Simulation summary

r²SCAN gives an O vacancy carrying 2 added H near the interface of an Al2O3 layer on As-terminated In0.5Ga0.5As(001) (located 1.0 Å into the amorphous Al2O3 film from interface 1, the upper As-terminated (001) In0.5Ga0.5As surface) (remark: one site in one model; a metastable level in HSE06; the glass itself may hold the carrier; includes a wider rearrangement of the stack; the same calculation in HSE06 missed its lab check) an E(-1/-2) − EV, with EV of In0.5Ga0.5As of 0.07 eV.